DFT results

At the PBE0 level, normal spinel Mg2SnO4 (Fd-3m) shows a calculated E_g of 4.4 eV.